Calculations on the lanthanum nickel phosphide LaNiP (I41md, No. 109) with HSE06 yield a mean atomic volume of 18.9 A^3/atom. Calculations on zinc silicon nitride (R3m, No. 160) (P = 20 GPa) with r2SCAN+D3(BJ) yield a mean atomic volume of 9.5 A^3/atom. With PBEsol, we obtain for B20 iron monosilicide ((001)-plane biaxial strain: +1%) a wavenumber of the lowest-lying optical phonon at the Brillouin zone centre (negative if imaginary) of 206.5 cm-1, a mean κ_lat (T = 300 K) of 20.97 W/mK and an isotopically pure lattice thermal conductivity κ_pure at 300 K, averaged over x, y and z of 21.41 W/mK. As measured, unstrained FeSi (P213) has a thermal conductivity of 10 W/(m K) (298 K). With r2SCAN, we obtain for ordered Ga0.4In0.6As0.6Sb0.4 (Imm2, No. 44) a formation energy per atom of -0.30 eV per atom.